Computed values

With r2SCAN meta-GGA, we obtain for B at the Σ3 (111)[1-10] symmetric tilt grain boundary in bcc W (interstitial, 5.75 solute atoms per nm²) a smallest distance between an boron atom and any tungsten atom of 2.20 Å, a boron solute charge by Bader partitioning of -1.07 e and a grain boundary expansion relative to the clean boundary, measured along the boundary normal of 0.15 Å.